amorphous SiO₂ surface carrying 4.1 × 10¹⁴ OH/cm², band of the Hf-N stretch of N bonded to two C and Hf (mixed with the rock of CH3 bonded to C; the higher in wavenumber of 2 such; one mode per cell) at the reacting site before the step O-H* + O-Hf(NEtMe)3* → (O)2Hf(NEtMe)2* + HNEtMe (earlier: Hf(NEtMe)4 binds at O-H and loses NEtMe as HNEtMe), 1.5 nm² cell by DFT (PBEsol) (remark: not checked against measurements; one small patch, and a learned potential made the glass; rough, from few k-points) => total in-plane IR intensity per cell (both components added) 4.2 km/mol
Ir(111) with 0.25 ML of O in fcc hollows, (2×2), band of the scissor of CH2 bonded to C and Ir (mixed with the antisymmetric deformation of CH3 bonded to Pt; one mode per cell) at the reacting site after the step Pt(MeCp)Me3 → C9H15Pt* + H* (Pt(MeCp)Me3 dissociates at a C-H bond of the ring's methyl), 1.0 nm² cell by rev-vdW-DF2 (remark: not checked against measurements; the product may have lower forms) => infrared intensity per cell for polarization perpendicular to the surface 2.5 km/mol
(0001) face of beta-Si₃N₄ carrying 6.0 NH₂ sites and 6.0 NH sites per nm², band of the antisymmetric Hf-N stretch of NH2 bonded to Hf (mixed with the motion of the slab's own bonds; the higher in wavenumber of 2 such; one mode per cell) at the reacting site after the step N-H* + N-Hf(NH2)3* → (N)2Hf(NH2)2* + NH3 (earlier: HfCl4 binds at N-H and loses Cl as HCl, then NH3 replaces the grafted group's Cl with NH2, releasing HCl (three times)), 1.5 nm² cell by DFT (PBEsol) (remark: not checked against measurements; the product may have lower forms; less sure, as it couples to atoms that were held; rough, from few k-points) => total in-plane IR intensity per cell (both components added) 210 km/mol
H-terminated Si(100)-(2×1) (one H per dimer atom), band of the rock of CH3 bonded to Si (mixed with the antisymmetric Si-C stretch of CH3 bonded to Si; the 3rd highest in wavenumber of 3 such; 2 modes per cell) at the reacting site after the step Si-H* + SiMe3Cl → Si-SiMe3* + HCl, 1.2 nm² cell by rev-vdW-DF2 (remark: not checked against measurements; the product may have lower forms) => infrared intensity per cell for polarization perpendicular to the surface 0.1 km/mol
bare Rh(111), band of the Mo-F stretch of F bonded to Mo and Rh (the higher in wavenumber of 2 such; one mode per cell) at the reacting site after the step MoF6 → MoF5* + F*, 1.0 nm² cell by rev-vdW-DF2 (remark: not checked against measurements; the product may have lower forms) => infrared intensity per cell for polarization perpendicular to the surface 21 km/mol
bare (0001)-oriented Ru, band of the skeletal bend at N bonded to two C and two Ru (mixed with the antisymmetric Ru-N stretch of N bonded to two C and two Ru; the 2nd highest in wavenumber of 3 such; one mode per cell) at the reacting site before the step NMe2* → NMe* + CH3* (earlier: NMe2 is adsorbed alone), 1.0 nm² cell by DFT (PBEsol) (remark: not checked against measurements) => infrared intensity per cell for polarization perpendicular to the surface 0.0 km/mol
amorphous InGaZnO4 with 6.9 OH per nm², band of the N-H stretch of hydrogen-bonded NH bonded to C and Si (one mode per cell) at the reacting site before the step O-SiH2(NHtBu)* + H2O → O-SiH2(OH)* + tBuNH2 (earlier: SiH2(NHtBu)2 binds at O-H and loses NHtBu as tBuNH2), 1.2 nm² cell by rev-vdW-DF2 (remark: not checked against measurements; one small patch, and a learned potential made the glass) => infrared intensity per cell for polarization perpendicular to the surface 60 km/mol
cubic (zinc-blende) ZnS(110) with H₂S adsorbed two-thirds molecularly and one-third dissociatively as SH and H, at one molecule per surface Zn site, band of the S-H stretch of weakly hydrogen-bonded SH2 bonded to Zn (the higher in wavenumber of 2 such; one mode per cell) at the reacting site before the step S-H* + HfCl4 → S-HfCl3* + HCl, 1.2 nm² cell by DFT (PBEsol) (remark: not checked against measurements) => infrared intensity per cell for polarization perpendicular to the surface 0.2 km/mol